Computed values

[r²SCAN] Ge self-diffusion along the Σ9 (221)[1-10] symmetric tilt grain boundary in diamond-cubic Ge, charge state of the defect: 0 (remark: not checked against measurements; a filled level lies in the conduction band, so the defect's own charge may not be the cell's): minimum activation energy over directions, referenced to bulk diffusion = 0.02 eV
[RPBE] diffusion of Bi along the Rh(111)–α-quartz SiO2(0001) coincidence boundary, SiO2 being O-terminated, commensurate 13:4 interface supercell, rotated 13.9°, SiO2 strained -1.5%/-1.5% (remark: the same calculation in r2SCAN missed its lab check; an idealized interface; metastable, as the host can rebuild around the defect; the defect probably lies lower away from the interface; may depend on the cell's width): minimum activation energy over directions, referenced to bulk diffusion = -0.66 eV, Qgb,min − Q_bulk + E_seg = -2.53 eV
[r²SCAN] lateral F diffusion within the coincidence-lattice interface of Ir(111) on Ti-terminated TiN(111), commensurate 16:13 interface supercell, rotated 13.9°, TiN strained 0.8%/0.8% (remark: this method missed its lab check; an idealized interface; metastable, as the host can rebuild around the defect): minimum activation energy over directions, referenced to bulk diffusion = -0.72 eV, Qgb,min − Q_bulk + E_seg = -3.73 eV
[r²SCAN] lateral Si diffusion within the coincidence-lattice interface of Al(111) on Ti-terminated TiN(111), commensurate 13:12 interface supercell, rotated 16.1°, TiN strained -1.7%/-1.7% (remark: this method missed its lab check; an idealized interface; may depend on the cell's width): minimum activation energy over directions, referenced to bulk diffusion = 0.19 eV, Qgb,min − Q_bulk + E_seg = -0.44 eV
[RPBE] Ta self-diffusion along the Σ7 (321)[-111] symmetric tilt grain boundary in bcc Ta (remark: the same calculation in r2SCAN missed its lab check; metastable, as the host can rebuild around the defect; may depend on the cell's width): minimum activation energy over directions, referenced to bulk diffusion = -1.55 eV
[DD-PBE0] Si self-diffusion along the Σ9 (114)[1-10] symmetric tilt grain boundary in diamond-cubic Si, charge state of the defect: 0 (remark: not checked against measurements; not relaxed in its magnetic state): minimum activation energy over directions, referenced to bulk diffusion = -1.54 eV
[RPBE] lateral Hf diffusion within the coincidence-lattice interface of Cu(111) on N-terminated TiN(111), commensurate 4:3 interface supercell, rotated 30°, TiN strained -2.4%/-2.4% (remark: the same calculation in r2SCAN missed its lab check; an idealized interface; may depend on the cell's width): minimum activation energy over directions, referenced to bulk diffusion = 2.12 eV, Qgb,min − Q_bulk + E_seg = -0.86 eV